DFT results

[DFT-r2SCAN] CrZrP (#129): reflectance (450 nm) = 50 %, reflectance (550 nm) = 53 %, reflectance (633 nm) = 51 %, reflectance (650 nm) = 51 %
[DFT-r2SCAN] Au2Ag2Mg3 (#12): reflectance (450 nm) = 76 %, reflectance (550 nm) = 73 %, reflectance (633 nm) = 74 %, reflectance (650 nm) = 76 %
[DFT-r2SCAN] MgZn4Al (Immm): reflectance (450 nm) = 86 %, reflectance (550 nm) = 83 %, reflectance (633 nm) = 81 %, reflectance (650 nm) = 81 %
[DFT-r2SCAN] AuPtHf (#123): reflectance (450 nm) = 47 %, reflectance (550 nm) = 39 %, reflectance (633 nm) = 36 %, reflectance (650 nm) = 36 %
[DFT-r2SCAN] SnCuPd2 (#51): reflectance (450 nm) = 54 %, reflectance (550 nm) = 62 %, reflectance (633 nm) = 65 %, reflectance (650 nm) = 64 %
[DFT-r2SCAN] BiAc2HO (#119): reflectance (450 nm) = 36 %, reflectance (550 nm) = 40 %, reflectance (633 nm) = 36 %, reflectance (650 nm) = 36 %
[DFT-r2SCAN] RuCo3Mn4 (#47): reflectance (450 nm) = 56 %, reflectance (550 nm) = 50 %, reflectance (633 nm) = 45 %, reflectance (650 nm) = 45 %
[DFT-r2SCAN] GaBa3Sb2O9 (#164): reflectance (450 nm) = 8 %, reflectance (550 nm) = 4 %, reflectance (633 nm) = 7 %, reflectance (650 nm) = 8 %
[DFT-r2SCAN] Ru2Sc3Ge (#123): reflectance (450 nm) = 47 %, reflectance (550 nm) = 49 %, reflectance (633 nm) = 56 %, reflectance (650 nm) = 58 %
[DFT-r2SCAN] Zn5ZrMg4 (#123): reflectance (450 nm) = 70 %, reflectance (550 nm) = 72 %, reflectance (633 nm) = 74 %, reflectance (650 nm) = 75 %
[DFT-r2SCAN] skutterudite Os4YP12: reflectance (450 nm) = 40 %, reflectance (550 nm) = 41 %, reflectance (633 nm) = 45 %, reflectance (650 nm) = 46 %
[DFT-r2SCAN] RhCu4Zn5 (P4/mmm): reflectance (450 nm) = 57 %, reflectance (550 nm) = 64 %, reflectance (633 nm) = 77 %, reflectance (650 nm) = 78 %
[DFT-r2SCAN] ZrAu4 (I4/m): reflectance (450 nm) = 52 %, reflectance (550 nm) = 52 %, reflectance (633 nm) = 58 %, reflectance (650 nm) = 59 %
[DFT-r2SCAN] Cu5Pt6Rh (#71): reflectance (450 nm) = 63 %, reflectance (550 nm) = 70 %, reflectance (633 nm) = 73 %, reflectance (650 nm) = 74 %
[r²SCAN+rVV10] ordered LaSe0.5S0.5 (#166): reflectance (450 nm) = 18 %, reflectance (550 nm) = 20 %, reflectance (633 nm) = 57 %, reflectance (650 nm) = 62 %
[DFT-r2SCAN] Zn6IrNi5 (#65): reflectance (450 nm) = 49 %, reflectance (550 nm) = 58 %, reflectance (633 nm) = 60 %, reflectance (650 nm) = 60 %
[DFT-r2SCAN] In2IrRh (#225): reflectance (450 nm) = 43 %, reflectance (550 nm) = 49 %, reflectance (633 nm) = 49 %, reflectance (650 nm) = 50 %
[DFT-r2SCAN] HfZn12 (I4/mmm): reflectance (450 nm) = 65 %, reflectance (550 nm) = 60 %, reflectance (633 nm) = 58 %, reflectance (650 nm) = 58 %
[DFT-r2SCAN] AuY (#62): reflectance (450 nm) = 46 %, reflectance (550 nm) = 52 %, reflectance (633 nm) = 56 %, reflectance (650 nm) = 57 %
[DFT-r2SCAN] PtFe2W (#119): reflectance (450 nm) = 57 %, reflectance (550 nm) = 55 %, reflectance (633 nm) = 56 %, reflectance (650 nm) = 55 %
[DFT-r2SCAN] GaPtRuMg (#216): reflectance (450 nm) = 44 %, reflectance (550 nm) = 50 %, reflectance (633 nm) = 51 %, reflectance (650 nm) = 51 %
[DFT-r2SCAN] Mg7Sb (#225): reflectance (450 nm) = 81 %, reflectance (550 nm) = 79 %, reflectance (633 nm) = 72 %, reflectance (650 nm) = 71 %
[DFT-r2SCAN] LaZrGe3 (P63/mmc): reflectance (450 nm) = 50 %, reflectance (550 nm) = 50 %, reflectance (633 nm) = 51 %, reflectance (650 nm) = 51 %
[DFT-r2SCAN] InNbRh2 (#123): reflectance (450 nm) = 55 %, reflectance (550 nm) = 56 %, reflectance (633 nm) = 61 %, reflectance (650 nm) = 61 %